DFT results

According to r2SCAN, Ta7Ni in Im-3m has a density of states N(E) averaged over approximately EF ± 0.2 eV of 1.030 states/eV per atom, a Voigt–Reuss–Hill shear modulus of 51.56 GPa, a Young's modulus (Voigt–Reuss–Hill average) of 142.6 GPa, a c11 of 279.4 GPa, a c12 of 165.0 GPa and a c44 of 48.11 GPa.
According to r2SCAN, intermetallic MnCo3Pd2Ni2 in No. 115 has a density of states N(E) averaged over approximately EF ± 0.2 eV of 0.595 states/eV per atom, a spin polarization near the Fermi level of -55.35 %, a Voigt–Reuss–Hill shear modulus of 74.22 GPa, a Young's modulus (Voigt–Reuss–Hill average) of 195.9 GPa, a c11 of 224.4 GPa and a c12 of 151.3 GPa.
According to LDA+SOC, AuInSb (gold indium antimonide) in No. 107 has a calculated band gap Eg of 0.00 eV.
At the r2SCAN level, Mg3Pt3Zn2 in Immm shows a density of states N(E) averaged over approximately EF ± 0.2 eV of 0.236 states/eV per atom.